Q: What does B3LYP give for BaSm2ZnO5 (space group Pnma) (remark: 4f levels left out)?
A: The calculated band gap is 4.97 eV.